{"compound": "amorphous InGaZnO4", "system": "O atom (bonded to 1 In, 1 Ga and 1 Zn; 3.49 Å from the defect) at interstitial H (charge -1; as a hydroxyl; nearest metals Ga at 2.5 Å, Zn at 2.7 Å, In at 3.0 Å, In at 3.2 Å and Zn at 3.6 Å)", "method": "LAK on r2SCAN geometries", "remark": "such values missed their lab check; a learned potential made the glass; metals trap two of the electrons, and in HSE06 such forms are almost never as stable as charge +1; includes a lasting rearrangement of the glass; the sign means little, as η is near 1", "quadrupole coupling C_Q of ¹⁷O [MHz]": -4.36}